Simulation summary

At the DFT-PBEsol level, the (100) surface plane of Zr4CAs4 (I4/mmm, #139) (7.0 Å thick) shows an average distance from each atom to its closest neighbor of 2.454 Å, a z_max − z_min of the slab's atomic positions of 5.239 Å and a shortest interatomic distance of 2.084 Å.